DFT results

formula & system & theory & remark & zero-point correction to the activation barrier [eV] & zero-point correction to the reaction energy (to the separated products) [eV] \\
\hline
otherwise H-saturated Ge(001)(2×1) & reaction GeH3* → GeH* + H2(g) (elimination from an adsorbed fragment; the group's H leaves with one of its own H atoms) at the two atoms of one dimer (Ge-GeH3 and Ge-H), cell cross-section 2.56 nm² parallel to the surface & r2SCAN+rVV10 & the surface rearranged as it relaxed & -0.12 & -0.16 \\